Simulation summary

polar orthorhombic (Pca21) ZrO2 with Sc on 3.12% of the cation sites and H on 1.56% of the anion sites, stress-free, one quasi-random Zr31ScO63H cell
functional: r2SCAN+rVV10
effective coordination number of Sc: 6.9
mean bond length of Sc: 2.153 Å
effective coordination number of Zr: 6.8
mean bond length of Zr: 2.145 Å
effective coordination number of O: 3.4
mean bond length of O: 2.144 Å

Sc:HfO2 in the antipolar Pbca phase, 12.5 cation% Sc, with compensating V_O on 3.12% of O sites, epitaxially strained to the (001) plane of the polar phase at 0% biaxial strain, in its own lowest-energy orientation, single Hf28Sc4O62 SQS
functional: r2SCAN+rVV10
effective coordination number of Sc: 6.3
mean bond length of Sc: 2.141 Å
effective coordination number of Hf: 6.6
mean bond length of Hf: 2.123 Å
effective coordination number of O: 3.4
mean bond length of O: 2.125 Å

polar orthorhombic (Pca21) ZrO2 with Sc on 6.25% of the cation sites and Cl on 3.12% of the anion sites, fully relaxed, single Zr30Sc2O62Cl2 SQS
functional: r2SCAN+rVV10
effective coordination number of Sc: 5.9
mean bond length of Sc: 2.139 Å
effective coordination number of Zr: 6.6
mean bond length of Zr: 2.151 Å
effective coordination number of O: 3.4
mean bond length of O: 2.147 Å

Sc:HfO2 in the antipolar Pbca phase, 6.25 cation% Sc, with compensating V_O on 1.56% of O sites, epitaxially strained to the (001) plane of the polar phase at 0% biaxial strain, in its own lowest-energy orientation, single Hf30Sc2O63 SQS
functional: r2SCAN+rVV10
effective coordination number of Sc: 6.3
mean bond length of Sc: 2.143 Å
effective coordination number of Hf: 6.8
mean bond length of Hf: 2.133 Å
effective coordination number of O: 3.5
mean bond length of O: 2.132 Å